DFT results

Formula  Functional  Remark  Result
SiBr₂CH₃ adspecies on the Si termination of tetragonal MoSi₂(112)  rev-vdW-DF2  some starts fell apart, so it may be short-lived  shortest bond from adsorbate Si to surface Si 2.34 Å; C–H bond distance in the adsorbate 1.10 Å; C–Si bond distance in the adsorbate 1.87 Å; Si–Br bond distance in the adsorbate 2.26 Å
SiHF₂ adsorbed on NiSi(111) exposing both Ni and Si atoms  rev-vdW-DF2  -  shortest bond from adsorbate Si to surface Si 2.35 Å; F–Si bond distance in the adsorbate 1.61 Å; Si–H bond distance in the adsorbate 1.49 Å
cyclo[CH(SiH2)CHCHCHCH] adsorbed on Si/Ti-terminated C54-TiSi2(131) (axes a < b < c)  rev-vdW-DF2  an adsorbate has partly split; some starts fell apart, so it may be short-lived  shortest bond from adsorbate Si to surface Si 2.49 Å; closest Si(ads)–Ti(surf) contact 2.70 Å; closest H(ads)–Ti(surf) contact 1.90 Å; closest C(ads)–Ti(surf) contact 2.31 Å; closest C(ads)–Si(surf) contact 1.94 Å; longest intra-adsorbate Si-H bond length 1.69 Å